Simulation summary

Task: estimate the r2SCAN meta-GGA result for Sc7HfO4N4 (P4/mmm).
Answer: mean linear thermal expansion at 300 K in the full quasi-harmonic approximation by r2SCAN 8.2 10⁻⁶/K and share of the positive part of the expansion at 300 K that modes with a negative Grüneisen parameter cancel, by r2SCAN 0.00 %

Task: estimate the r2SCAN meta-GGA result for Be2Al6O11 (P-1).
Answer: mean linear thermal expansion at 300 K in the full quasi-harmonic approximation by r2SCAN 6.4 10⁻⁶/K and share of the positive part of the expansion at 300 K that modes with a negative Grüneisen parameter cancel, by r2SCAN 0.00 %

Task: estimate the r2SCAN meta-GGA result for NaTi3N4 (R-3m).
Answer: mean linear thermal expansion at 300 K in the full quasi-harmonic approximation by r2SCAN 12.9 10⁻⁶/K, share of the positive part of the expansion at 300 K that modes with a negative Grüneisen parameter cancel, by r2SCAN 0.00 %, lowest thermal expansion in any direction at 300 K by r2SCAN 11.5 10⁻⁶/K and highest thermal expansion in any direction at 300 K by r2SCAN 12.1 10⁻⁶/K

Q: What does r2SCAN meta-GGA give for CoNiB (P4/mbm)?
A: The mean linear thermal expansion at 300 K in the full quasi-harmonic approximation by r2SCAN is 10.5 10⁻⁶/K and the share of the positive part of the expansion at 300 K that modes with a negative Grüneisen parameter cancel, by r2SCAN is 0.00 %.